r2SCAN predicts that BaPdAu2 [R-3m] has an intensity reflection coefficient at 450 nm of 44 %, an intensity reflection coefficient at 550 nm of 45 %, an intensity reflection coefficient at 633 nm of 48 % and an intensity reflection coefficient at 650 nm of 47 %.